We ran PET-OMat-S (machine-learned potential) on the (001) surface plane of C54 Ge2Ti in Fddd, orthorhombic (4.4 Å thick layer) and found that its surface energy γ is 1.21 J/m^2.